Simulation summary

Q: What does HSE06 hybrid DFT give for Mg5SSe4 [Immm, No. 71]?
A: The calculated band gap is 2.69 eV.

Task: estimate the r2SCAN meta-GGA result for A15 V3Ir (+3% strain applied along the [001] axis) (remark: without LO-TO splitting).
Answer: highest zone-center phonon 342 cm⁻¹

Task: estimate the r2SCAN meta-GGA result for Rb2ZnGeSe4 [I-42m, No. 121] ((100) plane strained biaxially by -3%).
Answer: lowest optical phonon at the zone centre (negative if imaginary) 47.72 cm⁻¹, mean electronic relative permittivity 5.031 and long-wavelength refractive index (mean over directions) 2.243

Task: estimate the M06-SX result for KSbTe2 [R-3m].
Answer: calculated band gap 1.37 eV

Q: What does HSE06+D3(BJ) give for VWO5 [P4/n, No. 85]?
A: The bulk modulus is 30 GPa.

Task: estimate the HSE06 hybrid DFT result for MnGaAl2 [I4/mmm, No. 139].
Answer: density of states within about 0.2 eV of the Fermi level 0.385 states/eV per atom, spin polarisation near the Fermi level -21.44 % and largest spin moment on one atom 4.047 μB

Task: estimate the DFT (PBEsol) result for Mg3Zn3GeO8 [C2/m, No. 12] (remark: doubtful).
Answer: hole mass (harmonic mean over directions) 0.823 m_e

Task: estimate the HSEsol+SOC result for CaYB4 [P6/mmm].
Answer: density of states within about 0.2 eV of the Fermi level 0.173 states/eV per atom

Task: estimate the TASK result for MgHgS2 [Cm, No. 8].
Answer: electron effective mass 0.23 electron masses

Task: estimate the DFT (PBEsol) result for Y4C2SSe [P-6m2, No. 187].
Answer: elastic constant C33 224.6 GPa, elastic constant C44 75.59 GPa, Poisson's ratio (Hill average) 0.221, longitudinal speed of sound in a polycrystal 6.248 km/s, transverse speed of sound in a polycrystal 3.739 km/s and elastic Debye temperature 460.6 K

Task: estimate the optB88-vdW result for WCuAl [Imma, No. 74] (remark: doubtful: it includes the strain energy of another functional's geometry).
Answer: formation energy -0.05 eV per atom

Task: estimate the DFT (PBEsol) result for Si5C3 [Amm2, No. 38] (external pressure of 4 GPa).
Answer: density of states within about 0.2 eV of the Fermi level 0.288 states/eV per atom

Task: estimate the DFT (PBEsol) result for Zn3Cu [P6_3/mmc, No. 194].
Answer: volume 13.0 Å³ per atom

Task: estimate the PET-MAD-S 1.6 (machine-learned potential) result for Y2AlN3 [P-3m1, No. 164] (fixed Sc2AlN3 cell).
Answer: shear modulus (Hill average) 190.3 GPa, Young's modulus (Hill average) 484.9 GPa, elastic constant C11 579.7 GPa, elastic constant C12 241.0 GPa, elastic constant C13 253.8 GPa and elastic constant C33 565.2 GPa

Q: What does Stillinger-Weber (force field) give for Hg2Zn3S2Te3 [Imm2, No. 44] (+2% [100] uniaxial strain, lateral dimensions fixed)?
A: The energy relative to the unstrained cell is 3.070 meV/atom and the uniaxial stress, positive in tension is 1.758 GPa.

Task: estimate the CHGNet 0.3.0 (machine-learned potential) result for C40 vanadium disilicide (+2.4% [11-20] uniaxial strain, lateral dimensions fixed).
Answer: lowest optical phonon at the zone centre (negative if imaginary) 53.36 cm⁻¹

Task: estimate the GFN1-xTB (tight binding) result for GeSi3 [Pmma, No. 51] (+2% strain applied along the [100] axis).
Answer: volume 22.7 Å³ per atom

Q: What does optB86b-vdW give for ScGaN2 [R-3m, No. 166] (+1.6% strain applied along the [11-20] axis)?
A: The calculated smallest direct gap is 2.705 eV.

Task: estimate the DFT (PBEsol) result for CaPt3Ga4 [P4/mmm] (on the lattice of SrPt3Ga4).
Answer: phonon-limited resistivity at 300 K 20.0 μΩ cm

Task: estimate the DFT (PBEsol) result for RbCdIrI3BrCl2 [P1, No. 1].
Answer: volume 35.0 Å³ per atom

Q: What does DFT (PBEsol) give for LaAgCdSb2 [P3m1, No. 156] (under +4.5% shear between [11-20] and [1-100]) (remark: without LO-TO splitting)?
A: The highest zone-center phonon is 149 cm⁻¹.

Q: What does r2SCAN meta-GGA give for Hf2Nb2Ga [I4/mmm]?
A: The volume is 18.9 Å³ per atom.

Q: What does MACE-MPA-0+D3(BJ) (machine-learned potential) give for HgPtCl6 [C2/m, No. 12] (remark: without LO-TO splitting)?
A: The highest zone-center phonon is 334 cm⁻¹.

Task: estimate the r2SCAN meta-GGA result for InSn [C2/m, No. 12].
Answer: volume 26.9 Å³ per atom

Q: What does HSE06 hybrid DFT give for Pt4Hg [R-3m]?
A: The calculated band gap is 0.00 eV.

Q: What does r2SCAN meta-GGA give for chalcopyrite MgSiN2 [I-42d] (+2% biaxial strain in the (001) plane)?
A: The strain normal to the (001) plane is -3.106 %.

Task: estimate the r2SCAN meta-GGA result for Ti4Zn [I4/mmm, No. 139] ((100) plane strained biaxially by +2.4%).
Answer: density of states within about 0.2 eV of the Fermi level 1.167 states/eV per atom, energy relative to the unstrained cell 12.07 meV/atom and mean in-plane stress, positive in tension 4.791 GPa

Q: What does LAK give for BaY2O2 [I4/mmm, No. 139]?
A: The formation energy is -2.56 eV per atom.

Task: estimate the HSE12 result for BaSrI4 [R-3m, No. 166].
Answer: calculated band gap 4.54 eV

Task: estimate the HSE06 hybrid DFT result for CuGa3Sb2Se2 [P-4m2, No. 115].
Answer: elastic Debye temperature 270.3 K

Task: estimate the r2SCAN meta-GGA result for Sc2Ru3In [Cmmm, No. 65].
Answer: density of states within about 0.2 eV of the Fermi level 0.931 states/eV per atom, Drude plasma energy (mean over directions) 5.129 eV and resistivity times mean free path, ρλ (mean over directions) 9.079 10⁻¹⁶ Ω m²

Task: estimate the DFT-LDA result for L10 MnPd ((001) plane strained biaxially by +1%).
Answer: calculated band gap 0.00 eV